{"compound": "monoclinic Sr2ZnBiP", "space_group": "P21/m", "system": "Fe replacing Zn", "method": "r2SCAN+rVV10 with HSE06 band edges", "emission FWHM at room temperature for hole capture in charge state -1 [eV]": 0.24}
{"compound": "wurtzite beryllia", "system": "Be self-interstitial", "method": "r2SCAN with HSE06 band edges", "remark": "further charges may be stable", "emission FWHM at room temperature for hole capture in charge state +1 [eV]": 1.15}